According to r²SCAN, tetragonal Fe₅Nb₂GeB₂ in P4/mbm has an electrons per atom (filled shells, Nb 4d) of 4.2, a band centre from the Fermi level (filled shells, Nb 4d) of -3.01 eV, an electrons per atom (filled shells, Fe 3d) of 6.9, a band centre from the Fermi level (filled shells, Fe 3d) of -2.20 eV, an electrons per atom (filled shells, Ge 4s) of 1.4 and a band centre from the Fermi level (filled shells, Ge 4s) of -9.91 eV.